otherwise clean Si(001)-2×1 with rebonded SB steps, reaction H* + H* → H2(g) (recombinative desorption) at the two atoms of the upper terrace's last dimer (Si-H and Ge-H), 4.73 nm² cell by rev-vdW-DF2//r²SCAN+rVV10 (remark: r2SCAN+rVV10 missed its lab check on barriers; the steps were kept buckled, though a level form with spins is lower in some methods) => energy barrier 1.94 eV
TaH3Cp adsorbed on Si-terminated TaSi2(10-12) by rev-vdW-DF2 (remark: the surface itself rearranges) => net Bader charge of the adsorbate -0.32 e, adsorption-induced work function change at a coverage of one adsorbate per 1.53 nm² -0.73 eV, upper end of the adsorbate's harmonic vibrational spectrum 3161 cm-1
TS3 structure on the Ge–O cleavage pathway of Ge(OH)3-OGeH3 (a molecular model of GeO2) reacting with H3PO4 in water, 3 further explicit waters, etchant at 1 mol/L, associative path; at this point: Ge-O breaks by B3LYP-D4/C-PCM => Ge–O distance to the leaving group 2.491 angstrom, abs(ν_imag) 79 cm-1
a-InGaZnO (In:Ga:Zn = 5:1:3), O atom (bonded to 3 In; 2.86 Å from the defect) at an O vacancy holding two H (charge +2; as one H on metal and a hydroxyl; the missing O was bonded to 3 In and 1 Zn; nearest metals In at 2.1 Å, In at 2.1 Å, In at 2.6 Å, Zn at 2.7 Å and In at 3.6 Å) by HSE06 on r²SCAN geometries (remark: such values missed their lab check; a learned potential made the glass; includes a lasting rearrangement of the glass) => ¹⁷O quadrupolar coupling constant C_Q 6.17 MHz
am-In2O3, O atom (bonded to 3 In; 3.33 Å from the defect) at an O vacancy (charge +2; the missing O was bonded to 3 In; nearest metals In at 2.5 Å, In at 2.7 Å, In at 2.8 Å, In at 2.9 Å and In at 3.6 Å) by r2SCAN (remark: such values missed their lab check; a learned potential made the glass) => ¹⁷O quadrupolar coupling constant C_Q 5.66 MHz, ηQ 0.36
single Ir adatom at an A-type step on Ir(111) with 50% Ge in the edge row, at every other site by PBEsol (remark: the same calculation in r2SCAN+rVV10 missed its lab check on metal adatoms; the adatom is metastable, as it's lower once it enters or rearranges the surface; the added element's arrangement is assumed) => adsorption energy at the step foot, relative to the free atom (negative = bound) -7.584 eV
an O vacancy holding one H in amorphous Ga-Zn oxide (Ga:Zn = 2:1), mean over 11 sites with 2 Ga + 1 Zn around the site by HSE06 (remark: a learned potential made the glass; not checked against measurements) => ΔEr per H, empty vacancy (charge 0) + H2(g) → filled vacancy (charge +1), Fermi level at the conduction-band minimum, negative = exothermic 0.09 eV
polar orthorhombic (Pca21) ZrO2 with In on 6.25% of the cation sites and compensating vacancies on 1.56% of the O sites, (001) film at +2% biaxial strain, one quasi-random Zr30In2O63 cell by r²SCAN+rVV10 => volumetric mass density 5.889 g/cm³, effective polar-mode frequency 282 cm-1
α-quartz SiO2(10-10) with 7.6 vicinal silanols per nm², recoil ejection of H from the surface, kick along the outward normal to the H atom, which has 1 H-O bond to the surface and is outermost, 1.31 nm² cell at 0 K, one trajectory after a recoil of 7.694 eV by r²SCAN molecular dynamics => peak restoring force on H 5.53 eV/Å, upward shift of the hydrogen atom where the force is largest 1.15 angstrom, ejection angle from the surface normal as the H clears the surface 68 degrees, lateral kinetic energy of the H atom as it clears the surface 1.51 eV, E_kin of the slab at the instant the ejected H clears the surface 0.09 eV, maximum substrate atom displacement at the moment of H escape 0.18 angstrom
near-interface Si dangling bond with three O back-bonds at SiO2/Si-strained Si0.5Ge0.5(001), 3.6 Å into the amorphous SiO2 from interface 2, total charge 0, reaction: Si• + HF → Si-F + H by HISS + transition-state theory with a kT/h prefactor (remark: one path at one site in one model; the released atom ends up bonded, not free; not checked against measurements) => log10 of the forward rate constant (s⁻¹) from the ZPE-corrected barrier at 125 °C -0.1, log10 of the forward rate constant (s⁻¹) from the ZPE-corrected barrier at 400 °C 5.5
silicon (Si) in Fd-3m, no. 227, (311) facet, 18.0 Å slab, with a stepped cut in a cell of 7.69 × 13.33 Å at 73° by r2SCAN (remark: may be a surface state) => energy to raise an electron from the highest filled state to the vacuum level 4.96 eV
gaseous MoHCpI(CO)(NO) by ωB97X-D3(BJ) => dipole moment 5.23 D
AlN (wurtzite), Sr content 8.33% and Ti content 8.33% of cation sites, stress-free, one quasi-random Al40Sr4Ti4N48 cell by HSE06 (remark: this method missed its lab check) => calculated band gap Eg (counting any defect levels) 2.92 eV
AlMe2Cl adsorbed on Cu(100), with half a layer of Cl in fourfold hollows (c(2×2)), coverage 0.99 per nm², intact by r²SCAN+rVV10 => substrate deformation energy E_def,sub 0.02 eV, adsorbate deformation energy 0.06 eV, interaction energy between the deformed adsorbate and the deformed surface -0.64 eV, nonlocal dispersion contribution to the adsorption energy -0.33 eV
stack of fcc rhodium (111) topped by C40-phase TaSi2 (0001), listed from the bottom up, matched at 3:1 surface cells, strained by up to 1.3%, close-packed rows parallel by PBEsol (remark: the same calculation in r2SCAN missed its lab check; an idealized interface) => adhesion work of TaSi2 atop Rh 5.57 J/m²
(0001) surface of fluorinated α-Al2O3, 10.2 F atoms/nm², reaction Al(OCH3)3* → Al vacancy + Al(OCH3)3(g) at a top Al atom (originally bonded to 3 F and 3 O), in a rebuilt form of the surface, 1.37 nm² cell by HSE06-D3(BJ)//r²SCAN+rVV10 (remark: not checked against measurements; the starting site has a lower form; the surface has many rebuilt forms, and lower ones may exist) => etch product desorption energy 6.80 eV
3-atom Ir cluster on hydroxylated monoclinic HfO2(-111), with 2.3 terminal OH and 2.3 bridging OH per nm², lowest form found, including any reaction with the surface by r²SCAN+rVV10 (remark: this method missed its lab check; may include a change of the surface itself; it reacts with the surface, and a lower structure may well be missing) => per-atom dissociation energy of the supported cluster into isolated adatoms 1.13 eV, E_form per atom (vs. bulk metal) 2.89 eV, per-atom atomisation energy of the adsorbed cluster into gas-phase atoms, leaving the clean slab 4.69 eV
the gas-phase ion-pair formation e⁻ + WF2Cl2 → WFCl2⁺ + F⁻ + e⁻ by r²SCAN-D4//ωB97X-D3(BJ) (remark: not checked against measurements; a ground state's spin is unsure) => thermodynamic threshold energy at 0 K 10.00 eV
gas-phase dissociation MgEt(NH2) → Mg(NH2) + C2H5 by r²SCAN-D4//ωB97X-D3(BJ) (remark: not checked against measurements) => 0 K bond dissociation energy 2.10 eV
rearranged clean β-Si3N4(0001) following N → 3 F substitution at 0.7 sites/nm², 1.50 nm² cell by r²SCAN+rVV10 (remark: a rebuilt layer, which a real surface needn't reach) => shift of the vacuum level from the unmodified surface, relative to the potential deep in the slab 0.27 eV
low-density amorphous structure of InGaZnO4 at 5.53 grams per cubic centimetre, O atom (bonded to 1 In, 1 Ga and 2 Zn; 3.21 Å from the defect) at interstitial H (charge +1; as a hydroxyl; nearest metals Ga at 2.3 Å, Zn at 2.6 Å, Zn at 2.7 Å, Ga at 2.9 Å and In at 3.1 Å) by r2SCAN (remark: such values missed their lab check; a learned potential made the glass) => ¹⁷O quadrupolar coupling constant C_Q -3.88 MHz, ηQ 0.26
gas-phase reaction [Ag(NMe2)]2 → 2 Ag(NMe2) by ωB97M-V//PBE0-D3(BJ) (remark: not checked against measurements) => dissociation enthalpy at 298 K 203.1 kJ mol⁻¹, reaction Gibbs free energy at 298 K and 1 bar 147 kJ mol⁻¹, reaction Gibbs free energy at 500 K and 1 bar 107 kJ mol⁻¹, reaction Gibbs free energy at 700 K and 1 bar 68 kJ mol⁻¹
clean (110) surface of InP, reaction HfCl4 → HfCl3* + Cl* (dissociative adsorption), 1.47 nm² cell by rev-vdW-DF2//r²SCAN+rVV10 (remark: r2SCAN+rVV10 missed its lab check on barriers) => Ea (relative to the adsorbed state) 0.48 eV, ETS relative to separated reactants -0.72 eV, ΔE‡_rev 0.09 eV
single gas-phase pair of neutral O and Cs atoms, lowest electronic state found, relative to the separate atoms by scalar-relativistic MP2 (remark: not checked against measurements) => interaction potential at an internuclear distance of 0.5 Å 871.3 eV, interaction potential at an internuclear distance of 0.6 Å 499.1 eV, interaction potential at an internuclear distance of 0.7 Å 305.1 eV, interaction potential at an internuclear distance of 0.8 Å 191.8 eV, interaction potential at an internuclear distance of 0.9 Å 118.6 eV, interaction potential at an internuclear distance of 1 Å 71.40 eV